* Ga4 S1 Se2 Te1 [#10], two-dimensional crystal, 2 layers: PBE0@PBE theoretical band gap 2.7 eV
* Ta2Ga3 [P4/m], Cd substituting for Ga (next to 4 Ga and 8 Ta), 1 in 18: LDA density of states within about 0.4 eV of the Fermi level 0.447 states/eV per atom
* Ag1 As1 K2 [#63]: PBE lattice constant a 10.13 Å, lattice constant b 7.951 Å, lattice constant c 6.139 Å, density 3.505 g/cm³, mean distance to the nearest neighbour 3.002 Å, mean distance from As to its 2 nearest neighbours 2.563 Å
* wurtzite magnesium selenide [#186], neutral copper at an interstitial site, 36-atom cell: LDA (remark: doubtful: the moment doesn't fit the electron count, so bands are partly filled on this k-mesh) net spin moment of the cell 0.505 μB, largest spin moment on one atom 0.075 μB
* ordered InSe0.5S0.5, two-dimensional crystal, under -1.2% of biaxial strain in its plane: r2SCAN+rVV10 (remark: doubtful) electron affinity 4.2 eV
* Ta3CN2 [Ama2], (010) surface, 13.6 Å film: PBE surface energy 3.4 J/m²
* Au2 Cu1 In1 [#123], neutral indium vacancy, under +1% of biaxial strain in the (001) plane, 32-atom cell, from the pure elements: MACE-MPA-0 (machine-learned potential) formation energy 0.7 eV
* Ge5 Si1(100) slab [#119], 4.0 Å film, hydrogen-capped: PBEsol surface energy relative to the bulk and H2 molecules 0.317 J/m²
* Al1 Co1 Cu1 Ti1 [#99]: PBEsol (remark: without LO-TO splitting) highest zone-center phonon 321 cm⁻¹
* Ir2P [Fm-3m], As substituting for P, 1 in 8: optB88-vdW density of states within about 0.4 eV of the Fermi level 0.338 states/eV per atom
* Ga1 In3 S1 Se3 [#8]: rev-vdW-DF2 electron effective mass 0.09 electron masses
* Ge2 Ni1 Ti1 [#31]: PBEsol volume 14 Å³ per atom